Q: What does LAK ΔSCF on r²SCAN geometries give for a Ga atom (neighbours O at 1.84, 1.86 and 1.95 Å; H at 1.56 Å; nearest metal Zn at 2.81 Å; 1.56 Å from the defect) at an O vacancy holding two H (charge 0; as two H on metals; the missing O was bonded to 1 In, 1 Ga and 1 Zn; nearest metals Ga at 1.7 Å, Zn at 2.1 Å, In at 2.3 Å, Ga at 3.3 Å and Ga at 3.7 Å) in amorphous In-Ga-Zn-O (In:Ga:Zn = 1:4:1) (remark: not checked against measurements; a learned potential made the glass)?
A: The Ga 2p BE shift vs. mean Ga BE of the defect-free film is 0.14 eV.

Task: estimate the r²SCAN ΔSCF result for a Ga atom (neighbours O at 1.81, 1.89, 1.89 and 1.89 Å; nearest metal Ga at 2.96 Å) in amorphous-phase Ga₂O₃ (quenched, defect-free, sample ID 6) (remark: not checked against measurements; a learned potential made the glass).
Answer: Ga 2p BE shift vs. mean Ga BE of the defect-free film -0.07 eV

Q: What does PBEsol ΔSCF on HSE06 geometries give for a Ga atom (bonded to 3 N at 1.95 to 2.00 Å; 1.9 Å from the defect's centre; 6.3 Å into the GaN from the interface at the Ga face (0001) of GaN) at an N vacancy (charge 0; spin moment 1 μB; 6.2 Å into the GaN from the interface at the N face (000-1) of GaN) in a stack of commensurately strained Al₀.₂₅Ga₀.₇₅N on (0001) GaN (remark: atoms' shifts narrowly missed their lab check; one small model of the interface; the alloy is an ordered stand-in; the mean of any spin-split line)?
A: The XPS binding-energy shift of Ga 2p from the same atom's defect-free value is -0.22 eV.

Task: estimate the LAK ΔSCF on r²SCAN geometries result for a Ga atom (neighbours O at 1.83, 1.84 and 1.87 Å; H at 1.59 Å; nearest metal Ga at 2.90 Å; 1.59 Å from the defect) at an O vacancy holding one H (charge +1; as H on metal; the missing O was bonded to 2 Ga and 1 Zn; nearest metals Ga at 1.7 Å, Zn at 2.0 Å, Ga at 2.5 Å, Zn at 2.9 Å and Ga at 3.1 Å) in a-Ga-Zn-O (cation ratio Ga:Zn = 2:1) (remark: not checked against measurements; a learned potential made the glass; includes a lasting rearrangement of the glass; without the cell's charged background, about 0.2 eV higher per unit of positive charge).
Answer: Ga 2p BE shift vs. mean Ga BE of the defect-free film -0.15 eV

Task: estimate the PBEsol ΔSCF on r²SCAN geometries result for Al on Mg's site next to Ga on Mg's site in MgO (Fm-3m) (charge 0, atom: Ga with 6 O at 2.28 to 2.34 Å and 5 Mg at 2.93 to 2.95 Å, part of the defect) (remark: such values missed their lab check, which had only other elements).
Answer: Ga 2p core-level shift with respect to Ga_Mg in the +1 charge state -2.16 eV

Q: What does r²SCAN ΔSCF give for a Ga atom (neighbours O at 1.81, 1.82, 1.84 and 1.91 Å; nearest metal In at 2.98 Å) in amorphous In-Ga-Zn oxide (In:Ga:Zn = 3:2:1) (defect-free, quenched sample 8) (remark: not checked against measurements; a learned potential made the glass)?
A: The Ga 2p BE shift vs. mean Ga BE of the defect-free film is 0.00 eV.

Q: What does LAK ΔSCF on r²SCAN geometries give for a Ga atom (neighbours O at 1.89, 1.94, 1.99 and 2.00 Å; H at 1.66 Å; nearest metal Zn at 3.14 Å; 1.66 Å from the defect) at an O vacancy with one H 2.2 Å away (charge -1; as H on metal; the missing O was bonded to 2 Ga and 1 Zn; the metals nearest to the vacant site are Ga at 1.6 Å, Zn at 1.7 Å, Ga at 2.7 Å, Zn at 3.1 Å and Zn at 3.2 Å) in amorphous In-Ga-Zn-O (In:Ga:Zn = 1:1:2) (remark: not checked against measurements; a learned potential made the glass; metals trap two of the electrons, and in HSE06 such forms are almost never as stable as charge +1; includes a lasting rearrangement of the glass; without the cell's charged background, about 0.2 eV higher per unit of positive charge)?
A: The Ga 2p BE shift vs. mean Ga BE of the defect-free film is -0.13 eV.

Task: estimate the HSE06 ΔSCF on r²SCAN geometries result for a Ga atom (with a share of the trapped electrons; neighbours O at 1.86, 1.90 and 1.95 Å; nearest metal Ga at 2.46 Å; 1.48 Å from the defect) at an O vacancy with one H 2.1 Å away (charge -1; as H on metal; the missing O was bonded to 3 Ga; the metals nearest to the vacant site are Ga at 1.5 Å, Ga at 1.7 Å, Ga at 2.5 Å, Ga at 3.5 Å and Zn at 3.5 Å) in amorphous Ga-Zn oxide (Ga:Zn = 5:1) (remark: not checked against measurements; a learned potential made the glass; metals trap two of the electrons; without the cell's charged background, about 0.2 eV higher per unit of positive charge).
Answer: Ga 2p BE shift vs. mean Ga BE of the defect-free film -0.64 eV